First-principles data

V4NbTi (space group No. 216), neutral vanadium-on-Nb antisite defect, 24-atom cell, from the pure elements by DFT-r2SCAN -> formation energy E_f 0.52 eV
Ga4N3As (space group No. 6), neutral Ga vacancy (site 7 of 8), 32-atom cell, from the pure elements by WC (remark: doubtful: it includes the strain energy of another functional's geometry) -> formation energy E_f 1.34 eV